Formula & Symmetry & Case & Functional & Remark & Result \\
\hline
BaCa2(CO3)2F2 & Cmcm & Nd on Ca's site & r2SCAN with HSE06 band edges & 4f levels left out & (1+/1−) level relative to the valence band maximum 4.69 eV; (1+/1−) level's depth below the conduction band minimum 2.08 eV \\
norsethite barium magnesium carbonate & R$\bar{3}$c, rhombohedral & Vac$_\text{Ba}$ defect & HSE & further charges may be stable & (1−/2−) level relative to the valence band maximum 0.95 eV; (1−/2−) level's depth below the conduction band minimum 5.33 eV \\